First-principles data

HISS predicts that N on O's site next to N on O's site in monoclinic HfO2 in P21/c (on the O site with 3 Hf neighbours at a mean 2.08 Å and the O site with 3 Hf neighbours at a mean 2.08 Å, net spin 1 μB at charge +1 and 0 μB at charge 0) (remark: it has rearranged away from the named sites; one charge is never the lowest (negative U); such values missed their lab check) has a classical (Franck-Condon) emission energy for radiative electron capture at charge +1 of 1.71 eV and a vertical defect-to-conduction-band transition energy, initial charge 0 of 4.59 eV. HISS predicts that a Ge_{Si}-Na_{i} pair in low quartz (SiO2) (net spin 1 μB at charge 0 and 0 μB at charge -1, in a metastable form at charge 0) (remark: it has rearranged away from the named sites; one charge is never the lowest (negative U); such values missed their lab check) has a classical (Franck-Condon) emission energy for radiative electron capture at charge 0 of 2.70 eV, a vertical defect-to-conduction-band transition energy, initial charge -1 of 5.65 eV, a photon energy of vertical emission on hole capture at charge -1, if radiative of 3.32 eV and a vertical absorption energy for exciting a valence band electron to the defect at charge 0 of 6.27 eV.